Computed values

tetragonal AlRhRu (I4mm), neutral vacant Rh site, 27-atom supercell, elemental reference states
functional: SCAN
remark: doubtful: it includes the strain energy of another functional's geometry
defect formation energy: 2.12 eV

monoclinic Cs2Te3 (Cc), neutral vacant Te site (5-fold site), 30-atom supercell, Cs-rich conditions
functional: PBE
defect formation energy: 0.05 eV

monoclinic Al4As7Ga3 (Cm), neutral antisite Al on the Ga sublattice (site 1 of 3), 42-atom supercell, elemental reference states
functional: PET-OMat-S (machine-learned potential)
defect formation energy: -0.29 eV

trigonal Ge3Si4Sn (P3m1), neutral vacant Si site (next to 1 Ge and 3 Si), 32-atom supercell, elemental reference states
functional: LDA
defect formation energy: 0.92 eV

trigonal S2Se2VW (P3m1), neutral vacant W site, 24-atom supercell, elemental reference states
functional: PBE+D3(BJ)
defect formation energy: 5.30 eV

monoclinic NbO10Ta3 (Pm), neutral vacant O site (site 2 of 10), 28-atom supercell, elemental reference states
functional: LDA
remark: doubtful: it includes the strain energy of another functional's geometry
defect formation energy: 6.14 eV

orthorhombic GeSi3 (Pmn2_1), neutral vacant Si site (next to 1 Ge and 3 Si), 32-atom supercell, Si-rich conditions
functional: PBEsol
defect formation energy: 3.45 eV

monoclinic MoSe4Te4W3 (Pm), neutral antisite W on the Te sublattice (site 4 of 4), 24-atom supercell, elemental reference states
functional: r2SCAN
remark: doubtful: it includes the strain energy of another functional's geometry
defect formation energy: 4.08 eV